Calculated properties

| crystal | space group | case | method | remark | result |
|---|---|---|---|---|---|
| GaSb | F-43m | in tension along [211], other stresses relaxed | RPBE | - | true tensile stress σ at ε = 15% 7.13 GPa; true tensile stress σ at ε = 17.5% 7.33 GPa; true tensile stress σ at ε = 20% 7.06 GPa |
| (101) face of α-cristobalite (SiO₂) bearing 4.9 single silanols (≡Si–OH) per square nanometre | - | reaction O-SiMe(NMe2)2* + H2O → O-SiMe(NMe2)(OH)* + HNMe2 (co-reactant's ligand exchange; following O-H* + SiMe(NMe2)3 → O-SiMe(NMe2)2* + HNMe2; the grafted Si is bonded to one O of the surface), lateral cell size 1.63 nm² | RPBE//r²SCAN+rVV10 | not checked against measurements | binding energy of the reactant to the surface (negative if bound) -0.33 eV; ΔE_rxn (separated reactants → separated products) -0.50 eV; E_rxn at the preferred site among those considered (non-interacting reactants to non-interacting products) -0.79 eV |
| tantalum metal | No. 229 | vacancy-assisted Bi migration, substitutional on the Ta site, paired with V_Ta | r2SCAN meta-GGA | this method missed its lab check on differences between solutes | diffusion activation energy at the equilibrium vacancy concentration 3.73 eV; activation energy for diffusion with a frozen-in vacancy concentration 0.57 eV |
| MgZnO2 (Pmc21) with Ce on 12.5% of the Mg sites (2.6×10²¹ cm⁻³) | - | ordered alloy, periodic array of neutral dopants, at the undoped r2SCAN lattice, no spin-orbit coupling | r2SCAN meta-GGA | the same calculation in HSE06 missed its lab check | theoretical change in the gap between the host-like VBM and CBM on doping 0.090 eV |